a vacuum-separated HfO2 (001) slab containing 6 cation planes and constructed from the non-centrosymmetric orthorhombic structure (space group Pca2_1) (polar axis c, 1×2 cell, with 2 × (OH⁻ added on the positive face and H⁺ added on the negative face), doped with 1 Al for Hf and 1 interstitial H per 52 Å² cell, dopants in the middle layers) was studied in r²SCAN+rVV10 (remark: not checked against measurements), where its average ECN of Al equals 5.8, its mean distance from Al to its bonded neighbours equals 1.931 angstrom, its mean QTAIM charge of Al equals 2.52 e, its nearest Al–H separation equals 2.25 angstrom and its mean bond-vector change far from the dopant atoms equals 0.03 angstrom.

Within r²SCAN+rVV10, a freestanding (101)-oriented tetragonal ZrO2 (P42/nmc) thin film with a thickness of 6 cation layers (indices referred to a 3.6 × 3.6 × 5.2 Å cell, clean surfaces, 2 Al substituting for Zr and 1 O vacancy per 45 Å² surface cell, dopants in the second cation layer from the surface) (remark: not checked against measurements) is found to have an average ECN of Al of 5.15, a mean distance from Al to its bonded neighbours of 1.878 angstrom, a mean QTAIM charge of Al of 2.51 e, a shortest Al–Al distance of 3.00 angstrom, a shortest Al–V_O distance of 2.53 angstrom and a mean bond-vector change far from the dopant atoms of 0.04 angstrom.